DFT results

With DFT (r2SCAN), we obtain for Eu$_3$Ge$_5$ (Cmcm, No. 63) a 5d orbital population per Eu atom (occupied states) of 1.8, an occupied Eu 5d band centre relative to E$_F$ of -3.13 eV, a 4f orbital population per Eu atom (occupied states) of 6.8, an occupied Eu 4f band centre relative to E$_F$ of -0.42 eV, a 4s orbital population per Ge atom (occupied states) of 1.3 and an occupied Ge 4s band centre relative to E$_F$ of -8.36 eV.

With DFT (r2SCAN), we obtain for Rb$_2$Ca(CO$_3$)$_2$ (R$\bar{3}$m, No. 166) a 4p orbital population per Rb atom (occupied states) of 6.0, a centroid of the occupied Rb 4p PDOS (E$_{VBM}$ = 0) of -9.40 eV, a 2p orbital population per C atom (occupied states) of 1.4, a centroid of the occupied C 2p PDOS (E$_{VBM}$ = 0) of -5.92 eV, a 2p orbital population per O atom (occupied states) of 4.9 and a centroid of the occupied O 2p PDOS (E$_{VBM}$ = 0) of -3.08 eV.

Calculations on Ca2NiAs2 (Cmc21) with DFT (r2SCAN) yield a 3d orbital population per Ni atom (occupied states) of 8.8, an occupied Ni 3d band centre relative to E$_F$ of -2.01 eV, a 4s orbital population per As atom (occupied states) of 1.8, an occupied As 4s band centre relative to E$_F$ of -10.47 eV, a 4p orbital population per As atom (occupied states) of 4.6 and an occupied As 4p band centre relative to E$_F$ of -2.32 eV.

Calculations on CrBe$_{12}$ (I4/mmm, No. 139) with DFT (r2SCAN) yield a 3d orbital population per Cr atom (occupied states) of 5.0 and an occupied Cr 3d band centre relative to E$_F$ of -1.96 eV.

Calculations on YbPdH$_3$ (Pm$\bar{3}$m, No. 221) with DFT (r2SCAN) yield a 1s orbital population per H atom (occupied states) of 1.1 and an occupied H 1s band centre relative to E$_F$ of -6.68 eV.

Calculations on Ti4PdBi (C2/m) with DFT (r2SCAN) yield a 6p orbital population per Bi atom (occupied states) of 3.7 and an occupied Bi 6p band centre relative to E$_F$ of -3.89 eV.

Calculations on C10H20O2 (P21) with r2SCAN+rVV10 yield a 2p orbital population per C atom (occupied states) of 3.0, a centroid of the occupied C 2p PDOS (E$_{VBM}$ = 0) of -3.84 eV, a 1s orbital population per H atom (occupied states) of 0.7, a centroid of the occupied H 1s PDOS (E$_{VBM}$ = 0) of -4.35 eV, a 2p orbital population per O atom (occupied states) of 4.8 and a centroid of the occupied O 2p PDOS (E$_{VBM}$ = 0) of -3.18 eV.

Calculations on VFeRuZn (F-43m) with DFT (r2SCAN) yield a 3d orbital population per Zn atom (occupied states) of 9.9 and an occupied Zn 3d band centre relative to E$_F$ of -7.32 eV.